DFT results

Within DFT-r2SCAN, Pb7Ge5O16 (Pm) is found to have a ΔE_mix vs. P42/mbc Pb3O4 and P42/mbc Ge3O4 of 170.0 meV per atom.